{"formula": "SrMg2MnH8", "sg": "P-3m1", "xc": "r²SCAN", "mean local plus induced spin moment per Mn atom [Bohr magnetons]": 1}
{"formula": "Rb2Tl3InBr6", "sg": "C2/m", "xc": "r²SCAN+rVV10", "shortest In–Br distance [Å]": 3.29, "shortest Tl–Br distance [Å]": 3.30, "shortest Rb–Br distance [Å]": 3.36}